{"formula": "wurtzite gallium nitride", "sg": "P6_3mc, #186", "case": "iron–boron complex (Fe_Ga–B_Ga), in its lowest form at each charge", "xc": "HSE06", "remark": "not checked against measurements", "lowest of the three principal elastic dipole components, charge -1, Fermi level pinned to the VBM (positive = lattice dilation) [eV]": -16.0, "median eigenvalue of Pij for q = -1 and EF = Ev (positive = lattice expansion) [eV]": -12.1, "maximum eigenvalue of the elastic dipole tensor Pij for q = -1 and EF = E_VBM (positive = expansive) [eV]": -11.8}
{"formula": "amorphous Ga-Zn-O with Ga:Zn = 1:2", "case": "Zn atom (bonded to 4 O; 3.78 Å from the defect) at an O vacancy holding one H (charge +1; as H on metal; the missing O was bonded to 3 Ga; nearest metals Ga at 1.8 Å, Ga at 1.9 Å, Ga at 2.5 Å, Zn at 3.4 Å and Zn at 3.6 Å)", "xc": "r2SCAN", "remark": "such values missed their lab check; a learned potential made the glass; includes a lasting rearrangement of the glass", "QCC C_Q for Zn-67 [MHz]": -19.6, "ηQ": 0.30}
{"formula": "ZrSiO4", "sg": "I41/amd", "case": "N on O's site, charge +2, spin 1/2, about C1 symmetry, nucleus: Zr with 7 O at 2.02 to 2.45 Å and 1 N at 2.21 Å, 2.21 Å from the atom with the most spin", "xc": "PBEsol on HSE06 geometries", "remark": "a lower, rearranged state exists; the isotropic part lacks core polarization", "axial hyperfine parameter b of ⁹¹Zr (defined by A∥ = a + 2b) [MHz]": -0.79}
{"formula": "hydrolysis of Si(CH3)2(NH2)–NHSiH3 (a cluster mimicking SiCN) at the Si–N bond promoted by NH3(aq)", "case": "3 further explicit waters, etchant at 1 mol/L, associative path", "xc": "ωB97M-V/SMD//B3LYP-D4", "remark": "this method missed its lab check; ωB97M-V's Si-N barriers are far below those from measured etch rates", "gas-phase electronic contribution to the activation free energy at 25 °C [kJ/mol]": 138.9, "continuum solvation contribution to the Gibbs energy of activation at 25 °C [kJ/mol]": -111.5, "ΔZPE term of the free-energy barrier ΔG‡ at 25 °C [kJ/mol]": 7.2, "thermal correction to ΔH‡ at 25 °C (ZPE not included) [kJ/mol]": -1.0, "contribution of the entropy of activation to ΔG‡ at 25 °C (−TΔS‡) [kJ/mol]": 54.3}
{"formula": "amorphous In-Zn-O with In:Zn = 1:2", "case": "In atom (with a share of the trapped electrons; neighbours O at 2.14, 2.22, 2.24 and 2.46 Å; nearest metal Zn at 2.69 Å; 2.37 Å from the defect) at an O vacancy (charge 0; the missing O was bonded to 1 In and 3 Zn; nearest metals Zn at 1.7 Å, In at 2.4 Å, Zn at 2.4 Å, Zn at 2.7 Å and Zn at 3.0 Å)", "xc": "r2SCAN", "remark": "not checked against measurements; a learned potential made the glass; with the core hole its sign may differ", "In 1s BE shift (initial state only) vs. mean In BE of the defect-free film [eV]": 0.51, "change in the atom's initial-state In 1s binding energy on introducing the defect [eV]": 0.23}
{"formula": "precursor complex in the gas-phase ligand metathesis of Co(CH2CHCH2)(CO)3 with AlI3 giving CoI(CO)3 and Al(CH2CHCH2)I2", "case": "singlet", "xc": "ωB97X-D3(BJ)", "Co–C distance (bond broken in the reaction) [Å]": 2.02, "MBO of the Co–C bond that breaks in the reaction": 1.96, "Al–I distance (bond broken in the reaction) [Å]": 2.49, "MBO of the Al–I bond that breaks in the reaction": 1.10, "r_Co–I (bond formed during the reaction) [Å]": 4.08, "Co-I Mayer bond order (bond formed by the reaction)": 0.04}
{"formula": "cubic yttrium oxide", "sg": "Ia-3, #206", "case": "fluorine incorporated on the oxygen sublattice, net spin 0 μB at charge +1 and 1 μB at charge 0", "xc": "DD-r2SCAN", "remark": "such values missed their lab check", "reorganisation energy λ for q = +1, starting at the q = 0 equilibrium geometry [eV]": 1.45, "Huang–Rhys factor for lattice relaxation after the charge-state change 0 → +1, evaluated in charge state +1": 38, "1D effective phonon energy ħΩ, charge +1, +1/0 CCD [meV]": 34, "1D effective phonon energy ħΩ, charge 0, +1/0 CCD [meV]": 34}
{"formula": "Mo_Si in C54-TiSi2(131) (Si/Ti termination, site depth 4.6 Å)", "case": "axes a < b < c", "xc": "rev-vdW-DF2", "remark": "this method missed its lab check on pure metals", "reaction energy ΔE for host + Mo(s) → Mo-substituted host + Si(s) [eV]": 1.69}
{"formula": "second transition state in the aqueous cleavage of the Si-Si bond of Si(OH)3-Si(SiH3)2GeH3 (a cluster model of SiGe) by F⁻", "case": "3 further explicit waters, etchant at 1 mol/L, associative path; at this point: Si-Si breaks", "xc": "B3LYP-D4/C-PCM", "Si–Si_LG distance (LG: leaving group) [Å]": 2.928, "absolute value of the imaginary frequency [cm^-1]": 38}
{"formula": "clean (110) surface of molybdenum", "case": "band of the C-C stretch of C bonded to three C and Ru (mixed with the antisymmetric deformation of CH3 bonded to C; one mode per cell) at the reacting site after the step Ru(dmbd)(CO)3 → Ru(dmbd)(CO)2* + CO* (dmbd = 2,3-dimethylbutadiene), 1.1 nm² cell", "xc": "r2SCAN+rVV10", "remark": "such values missed their lab check in r2SCAN+rVV10; the product may have lower forms", "vibrational frequency in the harmonic approximation [cm^-1]": 1420}
{"formula": "clean (111) surface of gold", "case": "N atom (in C2H6N; bonded to 2 C, and to 2 Au of the surface) of the adsorbed product of the step SiMe3(NMe2) → SiMe3* + NMe2*, coverage 0.86 per nm²", "xc": "RPBE ΔSCF on r2SCAN+rVV10 geometries", "remark": "not checked against measurements; the real surface's full reconstruction is left out; the product may have lower forms", "core-level N 1s binding-energy shift (relative to N bonded to 2 C and Si in gaseous SiMe3(NMe2), after adding the adsorbate-free surface's work function) [eV]": -1.27}
{"formula": "H3PO4-mediated Zr–O bond scission in the ZrO2 model cluster Zr(OH)2F-OZr(OH)3 in water", "case": "3 further explicit waters, etchant at 1 mol/L, a path on which the metal first binds the new group", "xc": "ωB97M-V/C-PCM//B3LYP-D4", "remark": "this method missed its lab check; the metal has fewer neighbors than in many solids, so may react far more easily than its film; the metal may hold too few waters; ωB97M-V's barriers on metals are below measured ones; forms with a further bridge, which can be much lower, were left out", "Gibbs free energy barrier at 25 °C (largest rise from the reactants or any preceding minimum, including off-path minima) [kJ/mol]": 65.7, "log10 k (Eyring, per bond, k in s⁻¹, 25 °C, 1 M etchant)": 1.3}
{"formula": "amorphous In-Ga-O with In:Ga = 2:1", "case": "48 In atoms, defect-free, quenched sample 4", "xc": "r2SCAN with semicore states", "remark": "such values missed their lab check, which had only other elements; a learned potential made the glass", "¹¹⁵In C_Q magnitude averaged over all sites [MHz]": 230, "mean absolute ¹¹⁵In C_Q of the 17 InO5 sites [MHz]": 270, "mean absolute ¹¹⁵In C_Q of the 27 InO6 sites [MHz]": 205, "mean absolute ¹¹⁵In C_Q of the 4 InO7 sites [MHz]": 232}
{"formula": "intermediate minimum on the potential energy surface for the gas-phase ligand exchange WOF4 + Ga(CH3)3 → WO(CH3)F3 + Ga(CH3)2F", "case": "singlet, with both the old and the new bonds, off the path", "xc": "PW6B95-D3(BJ)//ωB97X-D3(BJ)", "remark": "not checked against measurements", "H_rel (298 K, separated reactants as zero) [kJ/mol]": -34.6}
{"formula": "gaseous MoC4F6O4 in the saturated vapor over solid Mo2(O2CCF3)4", "case": "molecular crystal, space group P-1, 1 formula unit per primitive cell", "xc": "PBE0-D4//rev-vdW-DF2", "remark": "the same calculation in rev-vdW-DF2 missed its lab check on differences between like compounds; melting and decomposition are ignored; this method overstates metal-organics' vapor pressures, on average over tenfold; a very soft mode may overstate the entropy and pressure", "amount fraction at the temperature at which the equilibrium vapour pressure is 1 Torr": 2.8e-26}
{"formula": "InAlP2 (space group P-4m2) in which C replaces 6.25% of the In atoms (6.8×10²⁰ cm⁻³)", "case": "ordered alloy, periodic array of neutral dopants, at the undoped r2SCAN lattice, site symmetry m, no spin-orbit coupling", "xc": "LAK on r2SCAN geometries", "remark": "not checked against measurements; another form is close in energy, and other methods may prefer it", "shift of the lowest minority-spin VBM-derived level upon doping [eV]": -0.171, "spectral weight of the lowest-energy component of the split valence band maximum in the minority-spin channel [%]": 12, "doping-induced shift of the second-lowest level of the split valence band edge (minority spin) [eV]": -0.018, "VBM spectral weight in the second lowest of its split levels (minority spin) [%]": 44, "change in energy on doping of the third-lowest level of the split valence band edge, minority spin [eV]": 0.192, "spectral weight of the third-lowest split valence-band-edge level in the minority-spin channel [%]": 29}
{"formula": "a-SiO2 (4.1 OH/nm²)", "case": "band of the O-H stretch of hydrogen-bonded OH bonded to Si (the higher in wavenumber of 2 such; one mode per cell) at the reacting site before the step O-H* + Si(nPr)(OMe)3 → O-Si(OMe)3* + C3H8, 1.5 nm² cell", "xc": "PBEsol", "remark": "one small patch, and a learned potential made the glass", "mean bond length ⟨r⟩ of the stretching bonds [Å]": 0.991}
{"formula": "gaseous Al(OEt)", "case": "name: ethoxoaluminium", "xc": "G0W0@ωB97X-D3(BJ)//ωB97X-D3(BJ)", "electron binding energy of occupied level 1, numbered downward from the highest with degenerate levels taken together [eV]": 8.8}
{"formula": "R3m phase of InGaZnO4 with tungsten impurities occupying 4% of the gallium lattice sites (4.9×10²⁰ per cm³)", "case": "crystal with Ga and Zn in separate layers, periodic array of neutral dopants, at the undoped r2SCAN lattice, site symmetry 3m, no spin-orbit coupling", "xc": "r2SCAN", "remark": "not checked against measurements; another form is close in energy, and other methods may prefer it", "zone-folding-corrected Fermi velocity ratio vF(doped)/vF(undoped band)": 0.99, "fraction of spectral weight remaining in the unfolded band at the Fermi surface (FS) [%]": 99, "projection of the band onto W atoms at the Fermi surface [%]": 0.4, "Fermi-surface band character from the original atom on the dopant site, before substitution [%]": 0.6}
{"formula": "second transition state in the aqueous cleavage of the Ge-O bond of Ge(OH)3-OH by acid hydrolysis with H3O⁺", "case": "3 further explicit waters, etchant at 1 mol/L, associative path; at this point: Ge-O breaks and H transfer", "xc": "B3LYP-D4/C-PCM", "d(Ge–O) for the bond to the leaving group [Å]": 2.172, "absolute value of the imaginary frequency [cm^-1]": 429}
{"formula": "substrate-free HfO2 film 6 cation layers thick, cut parallel to the (001) plane of the tetragonal P42/nmc crystal", "case": "indexed on a 3.6 × 3.6 × 5.2 Å cell, with 1 × (O replaced by 2 Cl) on each face per 25 Å² cell", "xc": "HSE06 on r2SCAN+rVV10 geometries", "remark": "not checked against measurements; it may have no barrier to the lower form; only metastable", "surface energy (mean of both faces, relative to the crystal and free HCl and H2O at 0 K) [J/m2]": 1.4, "E_rel w.r.t. bulk monoclinic P21/c, HCl(g) and H2O(g) at 0 K [meV per cation]": 514.3, "magnitude of the vacuum-level step across the film [eV]": 0.00}
{"formula": "amorphous In-Ga-Zn oxide (In:Ga:Zn = 3:1:1)", "case": "In atom (bonded to 5 O; 3.51 Å from the defect) at an O vacancy with one H 3.9 Å away (charge +1; as H on metal; the missing O was bonded to 1 In and 3 Zn; the metals nearest to the vacant site are Zn at 2.0 Å, Zn at 2.1 Å, Zn at 2.4 Å, In at 2.5 Å and In at 3.0 Å)", "xc": "r2SCAN", "remark": "such values missed their lab check, which had only other elements; a learned potential made the glass; the sign means little, as η is near 1", "¹¹⁵In nuclear quadrupole coupling constant (C_Q) [MHz]": 150, "ηQ": 0.93}
{"formula": "gas-phase reaction Al(CH3)2F + HF → Al(CH3)F2 + CH4", "xc": "ωB97X-D3(BJ)", "new Al–F bond length in the first product [Å]": 1.65, "BO_Mayer(Al–F) of the new bond in product 1": 1.10, "Al Hirshfeld charge (first product) [e]": 0.73, "length of the new hydrogen–carbon bond in the second reaction product [Å]": 1.10, "H–C Mayer bond order in the second product (new bond)": 1.00}
{"formula": "otherwise hydrogen-covered germanium (001)-(2×1) surface", "case": "reaction Si3H8(g) → Si3H7* + H* (dissociative adsorption) at the two atoms of one dimer (bare Ge and bare Ge), 2.56 nm² cell", "xc": "r2SCAN+rVV10", "remark": "not checked against measurements", "adsorption energy before reaction (negative if bound) [eV]": -0.59, "E(product) − E(separated reactants) [eV]": -1.98}